CoNiB (010) surface [Ima2], 9.9 Å thick film | DFT (PBE) | average nearest-neighbour interatomic distance: 2.026 Å | slab thickness d between the centres of the outermost atoms: 8.991 Å | shortest interatomic contact: 1.884 Å
IrCuAl4 (11-20) surface [R-3m], 4.1 Å thick film | DFT (PBE) | average nearest-neighbour interatomic distance: 2.460 Å | slab thickness d between the centres of the outermost atoms: 2.092 Å | shortest interatomic contact: 2.415 Å
SnSTe [P3m1], isolated sheet, number of layers: 3 | r²SCAN+D3(BJ) | average nearest-neighbour interatomic distance: 2.727 Å | thickness excluding van der Waals radii: 15.83 Å | mean interlayer spacing ⟨d⟩: 6.300 Å
β-NbNO (001) surface, 10.3 Å thick film | DFT (PBE) | average nearest-neighbour interatomic distance: 1.939 Å | slab thickness d between the centres of the outermost atoms: 9.894 Å | shortest interatomic contact: 1.855 Å
CoSBr [Pmmn], isolated sheet, number of layers: 4 | rev-vdW-DF2 | average nearest-neighbour interatomic distance: 2.287 Å | thickness excluding van der Waals radii: 29.39 Å | mean interlayer spacing ⟨d⟩: 7.991 Å
NaYbS2 [R-3m], (11-20) surface, 7.8 Å film | DFT (PBE) | average nearest-neighbour interatomic distance: 2.633 Å | slab thickness d between the centres of the outermost atoms: 6.042 Å | shortest interatomic contact: 2.541 Å
Zn2AsBr [R3m], isolated sheet, number of layers: 2 | PBE+D3(BJ) | average nearest-neighbour interatomic distance: 2.444 Å | thickness excluding van der Waals radii: 10.42 Å | mean interlayer spacing ⟨d⟩: 6.803 Å
ordered FeTe0.5Se0.5 (11-20) surface [R-3m], 7.3 Å thick film | DFT (PBEsol) (remark: doubtful) | average nearest-neighbour interatomic distance: 2.353 Å | slab thickness d between the centres of the outermost atoms: 6.210 Å | shortest interatomic contact: 2.256 Å
WIrO4 [Cmmm], (010) surface, 6.7 Å film | DFT (PBEsol) | average nearest-neighbour interatomic distance: 1.964 Å | slab thickness d between the centres of the outermost atoms: 6.022 Å | shortest interatomic contact: 1.944 Å
HfTaSe4 [C2/m], sheet, 1 layer | PBE+D3(BJ) | average nearest-neighbour interatomic distance: 2.619 Å | thickness excluding van der Waals radii: 3.275 Å | a-axis length: 3.582 Å | b: 6.223 Å
tungsten(IV) oxide [P6_3/mmc], isolated sheet, number of layers: 3 | rev-vdW-DF2 | average nearest-neighbour interatomic distance: 2.051 Å | thickness excluding van der Waals radii: 12.58 Å | mean interlayer spacing ⟨d⟩: 5.051 Å
RuCuAl4 (11-20) surface [R-3m], 4.1 Å thick film | r2SCAN meta-GGA | average nearest-neighbour interatomic distance: 2.430 Å | slab thickness d between the centres of the outermost atoms: 2.189 Å | shortest interatomic contact: 2.397 Å